PdYGeSi [Cmcm, orthorhombic], (101) face; r2SCAN+rVV10; surface energy per unit area: 1.36 J/m²
In<sub>2</sub>Au<sub>2</sub>Pd<sub>5</sub> [Cmcm, orthorhombic], (110) face; r²SCAN; surface energy per unit area: 1.36 J/m²
Cs<sub>4</sub>Te<sub>3</sub>S<sub>3</sub> [P1, triclinic], (100) face; r2SCAN+rVV10; surface energy per unit area: 0.26 J/m²
Sn<sub>3</sub>GaInMg<sub>3</sub>Sb<sub>8</sub> [P-4, tetragonal], (101) face; r²SCAN; surface energy per unit area: 0.61 J/m²
β-MnS [F-43m], (331) surface; r²SCAN (remark: may be polar); surface energy per unit area: 0.78 J/m²
WCa<sub>3</sub>O<sub>6</sub> [R-3, rhombohedral], (21-34) face; r2SCAN+U; surface energy per unit area: 1.05 J/m²
TaAlBa<sub>2</sub>O<sub>6</sub> [Fm-3m, cubic], (210) face; r²SCAN; surface energy per unit area: 1.35 J/m²
SnCdAgCs<sub>4</sub>Sb [Cm, monoclinic], (110) face; r2SCAN+rVV10; surface energy per unit area: 0.34 J/m²
Fe10Co3Si11 [P3], (10-12) surface; r²SCAN; surface energy per unit area: 2.24 J/m²
FeNi2 [P4/mmm], (112) surface; r²SCAN; surface energy per unit area: 2.48 J/m²
TaAg<sub>3</sub>S<sub>4</sub> [Pnma, orthorhombic], (210) face; r2SCAN+rVV10; surface energy per unit area: 0.29 J/m²
Cs3(P2O2F10)(PF6) [P-1], (111) surface; r2SCAN+rVV10; surface energy per unit area: 0.21 J/m²
Sr<sub>2</sub>K<sub>5</sub>O<sub>2</sub> [Cmcm, orthorhombic], (010) face; r²SCAN; surface energy per unit area: 0.08 J/m²
FeRbF<sub>6</sub> [R-3, rhombohedral], (01-12) face; r2SCAN+U; surface energy per unit area: 0.17 J/m²
HfTi2Nb4Mo [R-3m], (11-23) surface; r²SCAN; surface energy per unit area: 2.26 J/m²
CsScTe2 [R-3m], (10-17) surface; r2SCAN+rVV10; surface energy per unit area: 0.38 J/m²
Ag2Mg5Cd3I18 [P321], (01-11) surface; r2SCAN+rVV10; surface energy per unit area: 0.19 J/m²
InFe<sub>2</sub>CuSe<sub>4</sub> [I-42m, tetragonal], (112) face; r²SCAN; surface energy per unit area: 0.38 J/m²
Mg<sub>2</sub>SbN [P6<sub>3</sub>/mmc, hexagonal], (20-21) face; r²SCAN; surface energy per unit area: 0.95 J/m²
Ga<sub>2</sub>Pt<sub>2</sub>Lu [P-3m1, trigonal], (0001) face; r²SCAN; surface energy per unit area: 1.14 J/m²
Ni<sub>2</sub>YSi<sub>2</sub> [I4/mmm, tetragonal], (103) face, spin-restricted; r²SCAN; surface energy per unit area: 1.58 J/m²
Ru5Si3 [Pbam], (110) surface; r²SCAN; surface energy per unit area: 2.34 J/m²
Sn<sub>4</sub>AlGaNa<sub>2</sub> [P2<sub>1</sub>, monoclinic], (30-1) face; r²SCAN; surface energy per unit area: 0.60 J/m²
Au<sub>2</sub>Ag<sub>3</sub>K [P6/mmm, hexagonal], (11-21) face; r²SCAN; surface energy per unit area: 0.72 J/m²
BaCaPH [R3m], (0001) surface; r2SCAN+rVV10 (remark: may be polar); surface energy per unit area: 0.44 J/m²
WErB<sub>4</sub> [Pbam, orthorhombic], (130) face; r²SCAN; surface energy per unit area: 2.99 J/m²
PtPdOs<sub>2</sub>Zr<sub>2</sub>Hf<sub>2</sub>Sb<sub>4</sub> [C2, monoclinic], (021) face; r²SCAN (remark: may be polar); surface energy per unit area: 1.69 J/m²
In<sub>4</sub>CuPd<sub>3</sub> [Im-3m, cubic], (110) face; r²SCAN; surface energy per unit area: 0.80 J/m²
CdSiSb<sub>2</sub> [I-42d, tetragonal], (114) face; r²SCAN (remark: may be polar); surface energy per unit area: 0.59 J/m²
LuHfHO3 [R3m], (0001) surface; r²SCAN (remark: may be polar); surface energy per unit area: 1.27 J/m²
Y<sub>3</sub>LaBaSi<sub>3</sub>O<sub>13</sub> [P-1, triclinic], (001) face; r²SCAN; surface energy per unit area: 0.71 J/m²
Pt<sub>6</sub>Cu<sub>3</sub>SiB<sub>3</sub>S<sub>14</sub> [P222<sub>1</sub>, orthorhombic], (121) face; GGA-PBEsol (remark: may be polar); surface energy per unit area: 0.88 J/m²